hydrogen-covered silicon (110), band of the bend of SiH bonded to Ge and two Si (2 modes per cell) at the reacting site after the step H* + H* → H2(g) (at two bonded surface atoms (Si-H and Ge-H)), in-plane cell area of 1.3 nm² | PBEsol (remark: not checked against measurements; the product may have lower forms) | infrared intensity I_⊥ (per cell, field perpendicular to the surface plane): 1.0 km/mol